First-principles data

With r2SCAN+rVV10, we obtain for BaTiO3(11-20) (R3m) with a MgB7(010) (Imma) overlayer an interface separation energy of 2.47 J/m², a d_min (film–substrate) of 1.45 Å and a dipole-induced potential shift at the interface of 0.06 eV.
Calculations on the SrxPb1−xSnO3 (x = 0.5)/PbHfxTi1−xO3 (x = 0.25) heterojunction, pseudomorphic on PbHf0.25Ti0.75O3(001) with a dielectric-dependent hybrid with spin–orbit coupling (remark: this method failed a lab check: barrier for electrons) yield a CBM of PbHf0.25Ti0.75O3 relative to Sr0.5Pb0.5SnO3 of -0.515 eV.